DFT results

Q: What does DFT-r2SCAN give for SrSc17B36 (R-3m)?
A: The net magnetization is 0.00 μ_B/atom.

Q: What does r2SCAN+rVV10 give for La<sub>3</sub>Sb<sub>2</sub>S (No. 164)?
A: The net magnetization is 0.00 μ_B/atom.

Q: What does DFT-r2SCAN give for Ni<sub>27</sub>CrSi<sub>26</sub> (No. 221) (remark: the magnetic order is undecided)?
A: The net magnetization is 0.08 μ_B/atom.

Task: estimate the DFT-r2SCAN result for Pt<sub>2</sub>Se<sub>3</sub> (No. 12).
Answer: net magnetization 0.00 μ_B/atom

Task: estimate the DFT-r2SCAN result for Pd<sub>2</sub>CaP<sub>2</sub> (No. 139).
Answer: net magnetization 0.00 μ_B/atom

Task: estimate the DFT-r2SCAN result for Mn<sub>4</sub>Dy<sub>3</sub>CaSi<sub>4</sub> (No. 99) (remark: 4f moments left out).
Answer: net magnetization 0.00 μ_B/atom

Task: estimate the DFT-r2SCAN result for GdRhTe (P63mc) (remark: the magnetic order is undecided).
Answer: net magnetization 2.34 μ_B/atom

Q: What does DFT-HSE06 give for TaMnO<sub>4</sub> (No. 2)?
A: The net magnetization is 0.00 μ_B/atom.

Task: estimate the DFT-r2SCAN result for Co<sub>2</sub>CaB<sub>6</sub> (No. 71).
Answer: net magnetization 0.00 μ_B/atom

Q: What does DFT-r2SCAN give for TiRb<sub>2</sub>As<sub>2</sub>O<sub>8</sub> (No. 62)?
A: The net magnetization is 0.00 μ_B/atom.

Task: estimate the DFT-r2SCAN result for Ti<sub>8</sub>GaN<sub>4</sub> (No. 87).
Answer: net magnetization 0.00 μ_B/atom

Q: What does r2SCAN+rVV10 give for Cs<sub>3</sub>As<sub>2</sub>Cl<sub>9</sub> (No. 164)?
A: The net magnetization is 0.00 μ_B/atom.